We ran RPBE//rev-vdW-DF2 on the surface reaction cyclo[C(CH2CH3)CH2CH2CH2CH2CH2](ads) → cyclo[C(CH2CH3)CH2CH2CH2CH2CH](ads) + H(ads) on Ru(10-15) (remark: not checked against measurements) and found that its ΔE_rxn (species adsorbed separately) is -0.70 eV.
When the surface reaction CH3CCH_ads → CH2CCH_ads + H_ads on single-crystal Mo(110) is calculated with RPBE//rev-vdW-DF2 (remark: not checked against measurements), the ΔE_rxn (species adsorbed separately) is 0.22 eV.
When the reaction cyclo[CH(SiCl2)CHCHCHCH]* → cyclo[CH(SiCl)CHCHCHCH]* + Cl* on Si-terminated TiSi(210) (axes b < c < a) is calculated with rev-vdW-DF2 (remark: not checked against measurements), the ΔE_rxn (species adsorbed separately) is -0.09 eV.
When the reaction HfCp(OMe)3 → Hf(C5H5)(OMe)2* + OMe* (HfCp(OMe)3 = (cyclopentadienyl)trimethoxohafnium) on pristine W(110) (1.13 nm² cell) is calculated with r2SCAN+rVV10 (remark: not checked against measurements), the E(adsorbed products) − E(separated reactants) is -4.01 eV.